1. *IrF4 → *IrF3 + *F on the Al/Ir-terminated IrAl(110) facet: RPBE//rev-vdW-DF2 (remark: this method puts whole depositions too far uphill) reaction energy relative to isolated adsorbed species, without coadsorbate interactions -0.53 eV
2. first transition state in the aqueous cleavage of the Si-Si bond of Si(OSiH3)(SiH3)2-SiH3 (a cluster model of silicon under its native oxide) by HF2⁻, 3 further explicit waters, etchant at 1 mol/L, direct path with no adduct; at this point: Si-F forms, Si-Si breaks and H transfer: B3LYP-D4/C-PCM length of the Si–Si bond to the leaving group 3.025 Å, unsigned wavenumber of the imaginary mode 104 cm^-1, r(Si–F, forming) 1.669 Å, bond angle between the attacking and departing groups 75 degrees
3. gas-phase ligand exchange Pt(MeCp)(CH3)3 + AlCl3 → Pt(CH3)3Cl + Al(MeCp)Cl2: PBE0-D3(BJ)//ωB97X-D3(BJ) (remark: not checked against measurements) ΔrH(298 K) 85.5 kJ mol⁻¹
4. Si(111) with each surface Si atom capped by one hydrogen atom, reaction Si-H* + Si2Cl6 → Si-Si(SiCl3)Cl2* + HCl (ligand exchange on a hydrogen-ended surface; SiCl3 = trichlorosilyl), 1.15 nm² cell: RPBE//r2SCAN+rVV10 (remark: not checked against measurements) ΔE‡ relative to the adsorbed reactants 3.05 eV, relative energy of the TS (separated reactants = 0) 3.22 eV, backward activation energy from the adsorbed product complex 1.91 eV, overall energy barrier including desorption (largest rise from any state to a subsequent one) 3.22 eV
5. aqueous conversion of [Bi(OH)(H2O)5]²⁺ (pentagonal pyramidal, singlet) to [Bi(OH)(H2O)4]²⁺ (square pyramidal, singlet), balanced by liquid water: r2SCAN-D4/SMD//B3LYP-D4 with no outer waters (remark: not checked against measurements) standard Gibbs energy change at 25 °C 7.6 kJ mol⁻¹
6. the reaction H2* → 2 H* on Ru(0001) precovered with 1.3 PhEt per nm², 1.59 nm² cell, PhEt: ethylbenzene: optB88-vdW//rev-vdW-DF2 (remark: the same calculation in rev-vdW-DF2 missed its lab check on clean surfaces' barriers) barrier height from the adsorbed reactant to the transition state 0.08 eV, reverse activation barrier from the separately adsorbed products 0.73 eV, apparent activation energy relative to the gas-phase reactant -0.33 eV
7. interstitially incorporated Ru in amorphous Zr2Al2O7, charge +1, Fermi level at mid-gap, mean over cells' lowest sites: DFT (r2SCAN) (remark: not checked against measurements; a learned potential made the glass; the glass settled further in some cells) E_sol (ref. bulk Ru) 2.98 eV, solution energy relative to a free Ru atom -3.30 eV
8. ionization of [PbF2(H2O)] in water to its conjugate base [PbF2(OH)]⁻ and H⁺: DLPNO-CCSD(T)/CBS//B3LYP-D4 plus ωB97M-V/SMD solvation with no outer waters and a literature proton hydration energy (remark: the same calculation in ωB97M-V/SMD missed its lab check; the method's mean absolute error on like measurements is 4.4 log units) pK_a at 25 °C 12.1
9. bare monoclinic HfO2(001), surface Hf atom (bonded to 6 O; 0.9 Å below the adsorbate-free surface's top heavy atom) beside reacted SiMe3Cl (split into C3H9Si (on O) and Cl (on Hf)), coverage 0.95 per nm²: HSE06 ΔSCF on r2SCAN+rVV10 geometries (remark: its lab check passed, but had no case like this; the surface is metastable, as it has a lower form; other products may be lower; less sure for a transition metal in a compound) Hf 4f7/2 binding energy shift relative to the substrate peak 0.02 eV
10. reaction NiCp2* → Ni(cyclo[CCHCHCHCH])(Cp)* + H* on Ni/Si-terminated NiSi(111) precovered with 2.6 Si per nm², 1.54 nm² cell: harmonic transition-state theory on rev-vdW-DF2 (remark: this method missed its lab check on clean surfaces' barriers; may be too fast, as any rise to the separated fragments isn't counted) log10(kf/s⁻¹) at 200 °C 2.9, log10(kf/s⁻¹) at 300 °C 4.9, log10(kf/s⁻¹) at 400 °C 6.3, reactive sticking coefficient at 300 °C (log10) -0.4
11. missing oxygen atom in amorphous In-Zn oxide with an In-to-Zn atomic ratio of 1:1, 162-atom sample no. 4: hybrid DFT (HSE06) (remark: a learned potential made the glass; not checked against measurements; the highest saddle's energy is only estimated) long-range migration barrier from the lowest-energy site, charge state +2 1.46 eV
12. CdTe (cadmium telluride) (space group F-43m, #216), intrinsic SF on (111), under 3% tensile strain along the plane's normal, counting the work against that constant stress: DFT (r2SCAN) expansion normal to the fault plane 0.014 Å, −eΔφ across the fault, going toward the cation face (φ = electrostatic potential) 0.010 eV
13. free pair of neutral tantalum atoms, lowest electronic state found, head-on collision, by centre-of-mass energy: scalar-relativistic PBE0 (remark: not checked against measurements; lacks spin-orbit coupling, which matters here) r_min at 1 eV 1.759 Å, r_min at 3 eV 1.700 Å, r_min at 10 eV 1.575 Å, r_min at 30 eV 1.404 Å, r_min at 100 eV 1.181 Å
14. an isolated pair of neutral O and Bi atoms, lowest electronic state found, relative to the separate atoms: scalar-relativistic MP2 (remark: not checked against measurements; lacks spin-orbit coupling, which matters here) two-body interaction energy at 1.5 Å separation 1.899 eV, two-body interaction energy at 1.6 Å separation -1.201 eV, two-body interaction energy at 1.8 Å separation -3.747 eV
15. polar o-HfO2 co-doped on the cation sublattice with Lu (6.25%) and Nb (6.25%), stress-free, one quasi-random Hf28Lu2Nb2O64 cell, uniform polarization reversal with the polar and spacer layers swapping roles: DFT (r2SCAN) (remark: the same calculation in r2SCAN+rVV10 missed its lab check; another path to the same state is lower; real films switch at far lower fields) forward-switching intrinsic Ec, from the steepest gradient of the energy–polarization path 16.7 MV/cm, theoretical intrinsic coercivity from the steepest slope of the polarization-reversal path, backward 17.4 MV/cm
16. amorphous 5:1:6 indium-gallium-zinc oxide, Zn atom (with a share of the trapped electrons; neighbours O at 1.92, 2.03 and 2.11 Å; nearest metal In at 2.56 Å; 1.76 Å from the defect) at an O vacancy holding one H (charge -1; as H on metal; the missing O was bonded to 2 In and 2 Zn; nearest metals Zn at 1.8 Å, In at 2.0 Å, Zn at 2.3 Å, In at 2.7 Å and In at 3.7 Å): DFT (r2SCAN) (remark: such values missed their lab check; a learned potential made the glass; it may ionize in a larger cell; metals trap two of the electrons, and in HSE06 such forms are almost never as stable as charge +1) nuclear quadrupole coupling constant C_Q of ⁶⁷Zn -19.0 MHz, ηQ 0.68